At the PBE0@PBE level, rhombohedral MgZrN<sub>2</sub> (space group R-3m, #166) shows a computed band-gap energy of 2.82 eV.
According to LDA, orthorhombic Al<sub>3</sub>PAs<sub>2</sub> (space group Imm2, #44) ([010] axis strained uniaxially by -1%) has a harmonic average of the effective mass of holes over crystal directions of 0.276 m_0, a strain-induced change in total energy of 0.810 meV per atom and a uniaxial tensile stress (negative in compression) of -1.212 GPa.
According to GGA-PBE, Hf3ZrO8 (space group P-4m2) has a m<sub>e</sub>* of 1.05 m_0.
According to GGA-PBEsol, MgCrPBr (space group Pmm2) has an E<sub>f</sub> of -0.28 eV per atom.